- TlBSe3 (Cc, #9): AMSET without the carriers' screening of phonons (r2SCAN's bands fitted to HSE06's, with spin-orbit coupling) mobility of holes at 900 K by AMSET 2 cm²/(V s), peak power factor with holes at 900 K by AMSET 2.7 μW/(cm K²), Seebeck coefficient with 10¹⁹ holes per cm³ at 900 K by AMSET 466 μV/K, peak figure of merit with holes at 900 K for an assumed lattice 0.22, mobility of holes at 900 K by AMSET along the second-best axis 2 cm²/(V s), rate at which polar phonons scatter holes in the pure crystal at 900 K 747.4 per ps
- AgZn3GaS5 (P1, #1): AMSET without the carriers' screening of phonons (r2SCAN's bands fitted to HSE06's, with spin-orbit coupling) mobility of holes at 900 K by AMSET 2 cm²/(V s), peak power factor with holes at 900 K by AMSET 4.8 μW/(cm K²), Seebeck coefficient with 10¹⁹ holes per cm³ at 900 K by AMSET 530 μV/K, peak figure of merit with holes at 900 K for an assumed lattice 0.38, mobility of holes at 900 K by AMSET along the second-best axis 2 cm²/(V s), rate at which polar phonons scatter holes in the pure crystal at 900 K 383.9 per ps